Formula  Space group  Case  Theory  Remark  Result  observed
wurtzite aluminum antimonide  P6_3mc  -  TASK  -  calculated band gap 2.14 eV  AlSb (zincblende, F-43m): band gap 1.58 eV (300 K)
ordered Sn0.5GeSi1.5N4  R-3m  As_N center (next to 1 Ge and 3 Si), site fraction 1/16  SCAN  -  calculated gap between filled and empty levels 0.187 eV  -
SrHgO2  R-3m  -  mTASK  -  calculated widest gap near the Fermi level 3.959 eV; calculated gap between filled and empty levels 3.959 eV  -
pentaniobium trisilicide  P6_3/mcm  Bi_Si center, site fraction 1/12  DFT-r2SCAN  -  substitution energy 2.87 eV  -
AlB2-type ScB2  P6/mmm  Cl substituting for B, 1 in 16  DFT (LDA)  doubtful: it includes the strain energy of another functional's geometry  substitution energy 2.32 eV  -
Ca2Ir3PdGe4  P-4m2  -  rev-vdW-DF2  -  density of states within about 0.4 eV of the Fermi level 0.527 states/eV per atom  -
ordered W0.5Mo0.5S1.5Se0.5  Pmn2_1  sheet, 3-layer slab  rVV10  doubtful  ionization potential 5.78 eV  -
NbCrP  P-62m  (10-10) face, 11.0 Å thick film  DFT-PBEsol  -  surface energy 2.68 J/m2  -
Sn7C  P-4m2  -  DFT-r2SCAN  -  volume 29.9 Å³/atom  -
potassium cyanamide  C2/m  (100) face, 5.4 Å thick film  HISS  -  electron affinity 0.43 eV  -
rock-salt MgSe  Fm-3m  Ir substituting for Mg, 1 in 16  optB88-vdW  doubtful: it includes the strain energy of another functional's geometry  substitution energy 4.94 eV  -
CaPtP  Pmc2_1  (110) face, 11.5 Å thick film  DFT (LDA)  -  ionization potential 3.80 eV  -
In2S  P31m  (10-10) surface, 17.1 Å film  DFT-PBEsol  doubtful  work function 4.08 eV  -
Ba2Pt4GeSb3  P-4m2  -  DFT-PBEsol  -  volume 22.8 Å³/atom  -
AgNCO  R-3  neutral C vacancy, 24-atom cell, from the pure elements  SevenNet-0 (machine-learned potential)  doubtful: it relaxed to a cell whose proportions differ from the given one's by over 8%  formation energy 0.53 eV  -
PtCu4Ga  P-3m1  (11-20) surface, 4.1 Å film  optB88-vdW  doubtful: the k-mesh, or the interpolation on it, may be too coarse  density of states within about 0.2 eV of the Fermi level 0.477 states/eV per atom  -